At the LDA level, monoclinic InSe shows a calculated energy band gap of 0.5 eV. Experimentally, InSe (hexagonal) has a band gap of 1.32 eV (30 K).